Computed values

1. wurtzite AlN in P63mc, Cd on Al's site, charge 0, spin 1/2, about C3v symmetry, nucleus: Al with 4 N at 1.89 to 1.92 Å, 7.14 Å from the atom with the most spin: HSE06 (remark: the isotropic part lacks core polarization) isotropic hyperfine parameter a for ²⁷Al 1.73 MHz, b(²⁷Al) = (A∥ − A_iso)/2 0.47 MHz